DFT results

low-density amorphous InGaZnO4 (5.24 g/cm³), O atom (bonded to 1 In, 1 Ga and 2 Zn at 1.85 to 2.19 Å), defect-free, quenched sample 5
functional: r²SCAN with semicore states
remark: such values missed their lab check; a learned potential made the glass
NQCC C_Q for ¹⁷O: -2.33 MHz

decomposition of *CCHC to *CHC and *C on O-modified Ru(0001) (O adatom coverage 3.9 nm⁻²), 1.02 nm² cell
functional: rev-vdW-DF2
remark: this method missed its lab check on clean surfaces' barriers; the barrier may be too high, as the path starts above the reactants' lowest state
barrier height from the adsorbed reactant to the transition state: 1.34 eV
Ea of the reverse step, with the products adsorbed apart as the reference: 0.86 eV
transition-state energy relative to that on the clean surface, both referenced to the gas phase: 1.01 eV

model SiOCH: methylated a-SiO2, 2.8 Si-CH3 nm⁻², 1.4 OH nm⁻², HfCl4 adsorbed on a full inhibitor layer of acetic acid (bound by AcOH + OH* → C2H3O2* + H2O; 0.7 per nm²), 1.45 nm² cell, gas at 10 Pa
functional: transition-state theory on optB88-vdW//r²SCAN+rVV10
remark: not checked against measurements; one patch of a glass that a learned potential made; the slab may have a lower form; with estimated vibrations
common logarithm of the fraction of sites occupied by the intact molecule at equilibrium at 250 °C, disregarding reactions: -2.5

reaction TaCl5(g) + 4/3 (CH3)2NNH2(g) → TaN(s) + CH3NCH2(g) + 2/3 HCN(g) + 5 HCl(g)
functional: rev-vdW-DF2
remark: this method missed its lab check, putting depositions too far uphill
electronic contribution to the reaction energy: 2.89 eV
Gibbs reaction energy at 200 °C, all gases at 1 bar each: -0.56 eV
Gibbs reaction energy at 300 °C, all gases at 1 bar each: -1.15 eV
Gibbs reaction energy at 400 °C, all gases at 1 bar each: -1.74 eV